Computed values

DFT (LDA) gives an antiparallel bilayer of CdI2-type ZnCl2 on PtS2 midway between AbC AcB and AbC BaC stacking (stacking notation starts at the bottom, capitals mark anions, common in-plane lattice imposed on the layers) (remark: not checked against measurements) an energy relative to AbC AcB stacking of 11.93 meV per unit cell, an interlayer spacing between the facing atomic planes of 3.067 Å and an electrostatic potential step (vacuum above minus below) of 172.8 mV.
HISS gives an In dangling bond (backed by two As and one O) with added OH near the interface of Al2O3 on In-terminated InAs(001) (0.5 Å into the InAs from interface 2, the lower cation-terminated (001) face of InAs against Al2O3) (remark: one site in one model; the site was built around H, so may be tight; a lower structure may be missing; the passivant also bonds to other atoms; not checked against measurements) a binding energy (positive if bound) relative to a free OH radical (charge 0 before and after) of 4.26 eV.